| Formula | Space group | System | Method | Result |
|---|---|---|---|---|
| ordered Mg0.5Cd0.25Zn0.25S | #156 | - | evGW@r2SCAN | calculated band gap 3.69 eV |
| monoclinic TaBiBa2O6 | - | uniaxially strained by -4.5% along [010], zero transverse strain | HSE | mean electron effective mass 0.48 m_e |